Li3AsI [P63/mmc]; r²SCAN+rVV10; volume 24 Å³/atom
Na7Sn2H [Cmcm]; r2SCAN meta-GGA; ΔEf -0.2 eV per atom